harmonic transition-state theory on r²SCAN+rVV10//rev-vdW-DF2 gives TiH(CH3)Cl2(ads) → Ti(CH3)Cl2(ads) + H(ads) on Al-terminated Al3Ti(110) (remark: the same calculation in rev-vdW-DF2 missed its lab check on barriers; may include the slab's own magnetism) a log₁₀(k_−1/s⁻¹), reverse step, per site with θ = 1 for each reacting adsorbate, T = 300 °C of 8.8.
r2SCAN gives Cu in an interstitial position next to Si incorporated on the Hf sublattice (Cu(i)–Si(Hf)) in monoclinic HfO2 (space group No. 14) (charge-state-specific ground-state geometry) (remark: not checked against measurements) a triple donor level (+3/+2) above E_v of 0.34 eV, a pressure coefficient of the (+3/+2) transition level relative to the valence band maximum of -13 meV/GPa and a pressure derivative of the (+3/+2) level depth below the conduction-band minimum of 19 meV/GPa.